First-principles data

formula; case; functional; remark; ⁶⁷Zn NQCC (C_Q) [MHz]; η (EFG)
low-density amorphous structure of InGaZnO₄ at 4.75 grams per cubic centimetre; "Zn atom (neighbours O at 1.93, 1.98, 2.04 and 2.09 Å; nearest metal Ga at 2.99 Å; 2.55 Å from the defect) at interstitial H (charge +1; as a hydroxyl; nearest metals Zn at 2.4 Å, In at 2.5 Å, Zn at 2.6 Å, Ga at 3.3 Å and Ga at 3.7 Å)"; LAK on r²SCAN geometries; "such values missed their lab check; a learned potential made the glass"; -14.9; 0.31